Simulation summary

Crystal, Space group, Method, Energy above hull [meV/atom], Cohesive energy [eV/atom], Density [g/cm³]
Mg2Ga2S5, P-3m1, r2SCAN+rVV10, 8, 4.00, 3.22